r2SCAN predicts that ZnNbF6 (P-1, no. 2) has a total magnetic moment per atom of 0.00 μB per atom. r2SCAN gives Co3Pt (Pm-3m) a total magnetic moment per atom of 1.59 μB per atom.